formula; functional; most stable charge with Fermi level in mid gap [e]; highest stable charge [e]; lowest stable charge [e]
Ag adatom on a freestanding 2H-MoS2 monolayer; HSE; 1; 1; 0.00